Computed values

Calculations on an O atom (bonded to 4 Zn at 1.93 to 1.97 Å) in amorphous oxide of Ga and Zn in the atomic ratio 1:5 (defect-free, quenched sample 7) with LAK on r²SCAN geometries (remark: such values missed their lab check; a learned potential made the glass) yield a quadrupole coupling C_Q of ¹⁷O of 1.04 MHz.
With r2SCAN, we obtain for an O atom (bonded to 1 In and 2 Ga; 3.34 Å from the defect) at interstitial H (charge -1; as a hydroxyl; nearest metals Ga at 2.6 Å, Ga at 2.6 Å, Ga at 2.8 Å, Ga at 2.8 Å and In at 3.0 Å) in amorphous oxide of In and Ga in the atomic ratio 1:5 (remark: such values missed their lab check; a learned potential made the glass; the structure isn't a minimum in HSE06; metals trap two of the electrons, and in HSE06 such forms are almost never as stable as charge +1; includes a lasting rearrangement of the glass) a quadrupole coupling C_Q of ¹⁷O of 4.77 MHz and a field-gradient asymmetry η of 0.26.
With LAK on r²SCAN geometries, we obtain for an O atom (bonded to 1 In and 3 Zn; 3.10 Å from the defect) at an O vacancy (charge +2; the missing O was bonded to 4 Zn; nearest metals Zn at 1.9 Å, Zn at 1.9 Å, Zn at 2.1 Å, Zn at 2.3 Å and Zn at 3.4 Å) in amorphous oxide of In and Zn in the atomic ratio 1:5 (remark: such values missed their lab check; a learned potential made the glass; includes a lasting rearrangement of the glass; the sign means little, as η is near 1) a quadrupole coupling C_Q of ¹⁷O of 0.60 MHz.
Calculations on an O atom (bonded to 1 In and 3 Zn; 3.53 Å from the defect) (the higher in coupling of 2 such) at an O vacancy holding one H (charge +1; as H on metal; the missing O was bonded to 4 Zn; nearest metals Zn at 1.9 Å, Zn at 1.9 Å, Zn at 2.4 Å, Zn at 3.1 Å and Zn at 3.2 Å) in amorphous In-Zn oxide (In:Zn = 1:2) with r2SCAN (remark: such values missed their lab check; a learned potential made the glass) yield a quadrupole coupling C_Q of ¹⁷O of 2.81 MHz and a field-gradient asymmetry η of 0.53.
Calculations on an O atom (bonded to 2 Ga and 1 Zn at 1.81 to 1.90 Å) in amorphous oxide of Ga and Zn in the atomic ratio 5:1 (defect-free, quenched sample 6) with r²SCAN with semicore states (remark: such values missed their lab check; a learned potential made the glass) yield a quadrupole coupling C_Q of ¹⁷O of 6.00 MHz.
With LAK on r²SCAN geometries, we obtain for an O atom (bonded to 1 In, 1 Ga and 1 Zn at 1.84 to 2.13 Å) in amorphous oxide with a metal composition of In:Ga:Zn = 1:2:1 (defect-free, quenched sample 5) (remark: such values missed their lab check; a learned potential made the glass) a quadrupole coupling C_Q of ¹⁷O of 4.37 MHz.
Calculations on an O atom (bonded to 1 In and 2 Ga at 1.84 to 2.12 Å) (the higher in coupling of 2 such) in amorphous oxide of In and Ga in the atomic ratio 1:2 (defect-free, quenched sample 4) with LAK on r²SCAN geometries (remark: such values missed their lab check; a learned potential made the glass; the sign means little, as η is near 1) yield a quadrupole coupling C_Q of ¹⁷O of -4.50 MHz.
Calculations on an O atom (bonded to 2 In and 1 Ga; 3.52 Å from the defect) at interstitial H (charge -1; as H on metal; nearest metals Ga at 1.8 Å, In at 1.9 Å, Ga at 2.5 Å, Ga at 2.9 Å and Ga at 3.1 Å) in amorphous In-Ga oxide (In:Ga = 2:1) with HSE06 on r²SCAN geometries (remark: such values missed their lab check; a learned potential made the glass; usually not the lowest form at this charge) yield a quadrupole coupling C_Q of ¹⁷O of 5.41 MHz.
With r2SCAN, we obtain for an O atom (bonded to 2 Ga and 2 Zn; 3.64 Å from the defect) at interstitial H (charge -1; as a hydroxyl; nearest metals Ga at 2.5 Å, Zn at 2.5 Å, Ga at 2.5 Å, Ga at 2.7 Å and Ga at 2.8 Å) in amorphous oxide of Ga and Zn in the atomic ratio 2:1 (remark: such values missed their lab check; a learned potential made the glass; metals trap two of the electrons) a quadrupole coupling C_Q of ¹⁷O of 2.66 MHz and a field-gradient asymmetry η of 0.47.
Calculations on an O atom (bonded to 2 In and 1 Zn; 2.66 Å from the defect) at an O vacancy (charge +2; the missing O was bonded to 2 In and 2 Zn; nearest metals Zn at 2.1 Å, In at 2.2 Å, In at 2.6 Å, Zn at 2.8 Å and Zn at 3.1 Å) in amorphous oxide with a metal composition of In:Ga:Zn = 5:1:6 with LAK on r²SCAN geometries (remark: such values missed their lab check; a learned potential made the glass) yield a quadrupole coupling C_Q of ¹⁷O of 4.54 MHz.
With r2SCAN, we obtain for an O atom (bonded to 2 In and 1 Zn; 3.36 Å from the defect) at interstitial H (charge +1; as a hydroxyl; nearest metals Zn at 2.3 Å, Zn at 2.4 Å, In at 2.7 Å, Zn at 2.9 Å and In at 2.9 Å) in amorphous oxide of In and Zn in the atomic ratio 2:1 (remark: such values missed their lab check; a learned potential made the glass) a quadrupole coupling C_Q of ¹⁷O of 5.20 MHz and a field-gradient asymmetry η of 0.63.
With HSE06 on r²SCAN geometries, we obtain for an O atom (bonded to 1 In and 2 Ga; 2.81 Å from the defect) at an O vacancy holding one H (charge +1; as H on metal; the missing O was bonded to 1 In, 2 Ga and 1 Zn; nearest metals Ga at 2.0 Å, Zn at 2.1 Å, In at 2.3 Å, Ga at 2.4 Å and Ga at 3.4 Å) in amorphous oxide with a metal composition of In:Ga:Zn = 2:3:1 (remark: such values missed their lab check; a learned potential made the glass; includes a lasting rearrangement of the glass) a quadrupole coupling C_Q of ¹⁷O of 5.97 MHz.
With LAK on r²SCAN geometries, we obtain for an O atom (bonded to 1 Ga and 3 Zn; 2.73 Å from the defect) at an O vacancy holding one H (charge +1; as H on metal; the missing O was bonded to 1 Ga and 3 Zn; nearest metals Ga at 1.9 Å, Zn at 2.0 Å, Zn at 2.5 Å, Zn at 2.6 Å and Zn at 3.5 Å) in amorphous oxide of Ga and Zn in the atomic ratio 1:2 (remark: such values missed their lab check; a learned potential made the glass) a quadrupole coupling C_Q of ¹⁷O of 2.96 MHz.
Calculations on an O atom (bonded to 3 In at 2.08 to 2.13 Å) in InGaZnO4 (amorphous, quench rate = 3 K/ps) (defect-free, quenched sample 6) with r²SCAN with semicore states (remark: such values missed their lab check; a learned potential made the glass) yield a quadrupole coupling C_Q of ¹⁷O of 4.53 MHz.
With LAK on r²SCAN geometries, we obtain for an O atom (bonded to 3 Ga at 1.87 to 1.97 Å) in amorphous Ga2O3 (a-Ga2O3) (defect-free, quenched sample 5) (remark: such values missed their lab check; a learned potential made the glass) a quadrupole coupling C_Q of ¹⁷O of 4.86 MHz.
Calculations on an O atom (bonded to 2 In and 1 Zn; 3.66 Å from the defect) at interstitial H (charge -1; as a hydroxyl; nearest metals Zn at 2.3 Å, In at 2.5 Å, Zn at 2.5 Å, Zn at 2.7 Å and In at 3.0 Å) in amorphous In-Zn oxide (In:Zn = 1:1) with r2SCAN (remark: such values missed their lab check; a learned potential made the glass; it may ionize in a larger cell; metals trap two of the electrons, and in HSE06 such forms are almost never as stable as charge +1; includes a lasting rearrangement of the glass) yield a quadrupole coupling C_Q of ¹⁷O of 5.50 MHz and a field-gradient asymmetry η of 0.34.